DFT results

formula  case  method  remark  segregation energy relative to a substitutional site in bulk Ru (negative = favorable segregation) [eV]
Co at the (11-24)[1-100] symmetric tilt grain boundary in hcp Ru  substituting on the most compressed Ru site, one solute atom per 0.65 nm²  r²SCAN  this method missed its lab check  -0.18